Crystal; Space group; Functional; Result
orthorhombic Zr6Bi2Te; Amm2; DFT (r2SCAN); "4d orbital population per Zr atom (occupied states) 3.3; band center ε_4d − E_F of occupied Zr states -1.87 eV; 6s orbital population per Bi atom (occupied states) 1.6; band center ε_6s − E_F of occupied Bi states -11.97 eV; 6p orbital population per Bi atom (occupied states) 3.6; band center ε_6p − E_F of occupied Bi states -3.74 eV"
Cs2LiScAt6; Fm-3m; r2SCAN+rVV10; "5p orbital population per Cs atom (occupied states) 6.0; band center ε_5p − E_VBM of occupied Cs states -8.00 eV; 3d orbital population per Sc atom (occupied states) 1.6; band center ε_3d − E_VBM of occupied Sc states -2.02 eV; 6p orbital population per At atom (occupied states) 5.5; band center ε_6p − E_VBM of occupied At states -1.57 eV"
SrCu2ZnGa; Imm2; DFT (r2SCAN); "4p orbital population per Ga atom (occupied states) 3.1; band center ε_4p − E_F of occupied Ga states -2.43 eV"
LaPt3Si2; C2/m; DFT (r2SCAN); "5d orbital population per La atom (occupied states) 2.1; band center ε_5d − E_F of occupied La states -3.13 eV; 4f orbital population per La atom (occupied states) 0.2; band center ε_4f − E_F of occupied La states -2.44 eV; 5d orbital population per Pt atom (occupied states) 9.0; band center ε_5d − E_F of occupied Pt states -4.11 eV"